Cd2(AsO4)F [C2/c, #15] by r2SCAN meta-GGA → bulk over shear modulus 3.00, longitudinal sound speed 4.92 km/s, transverse sound speed 2.36 km/s, mean sound speed 2.66 km/s, Debye temperature 326 K, minimum lattice thermal conductivity 0.91 W/(m K)
stillwellite-type SrBAsO5 by r2SCAN meta-GGA → bulk over shear modulus 1.74, longitudinal sound speed 6.21 km/s, transverse sound speed 3.55 km/s, mean sound speed 3.94 km/s, Debye temperature 506 K, minimum lattice thermal conductivity 1.4 W/(m K)
DyIrGe2 [Immm] by r2SCAN meta-GGA (remark: metallic, and in good metals electrons carry most of the heat) → bulk over shear modulus 2.23, longitudinal sound speed 4.44 km/s, transverse sound speed 2.35 km/s, mean sound speed 2.63 km/s, Debye temperature 294 K, minimum lattice thermal conductivity 0.72 W/(m K)
MgTiB4 [Immm] by r2SCAN meta-GGA (remark: metallic, and in good metals electrons carry most of the heat) → bulk over shear modulus 1.04, longitudinal sound speed 11.4 km/s, transverse sound speed 7.40 km/s, mean sound speed 8.11 km/s, Debye temperature 1162 K, minimum lattice thermal conductivity 3.4 W/(m K)